DFT results

WCrSe4 (tungsten chromium selenide) (#187) by GGA-PBE → mh* (harmonic average over directions) 1.444 m0
PbCaF4 (R-3m) by PW91 → mh* (harmonic average over directions) 4.553 m0
InAlN2 (indium aluminum nitride) (#187), at 8 GPa by GGA-PBE → mh* (harmonic average over directions) 0.601 m0
SnSiC2 (P3m1), -1% uniaxial strain along [0001] by r2SCAN meta-GGA → mh* (harmonic average over directions) 0.480 m0
Ba2 N2 O12 Si6 Sr1 (#143), at 6 GPa by GLLB-SC → mh* (harmonic average over directions) 2.414 m0
BaCaHf2O6 (barium calcium hafnium oxide) (#38) by SCAN (remark: doubtful) → mh* (harmonic average over directions) 2.056 m0
Mo1 Se1 Te1 (#187) by rev-vdW-DF2 (remark: doubtful) → mh* (harmonic average over directions) 0.914 m0
GaAlP2 (R3m), at 6 GPa by r2SCAN meta-GGA → mh* (harmonic average over directions) 0.294 m0